DFT results

| formula | space group | system | functional | result |
|---|---|---|---|---|
| MgZrNi4 | F-43m | - | DFT (PBEsol) | electron-phonon resistivity at 300 K 24.6 μΩ-cm |
| La3Ga2 | I4/mmm | -3% biaxial strain in the (001) plane | DFT (PBEsol) | atomic volume 26.6 Å³ per atom |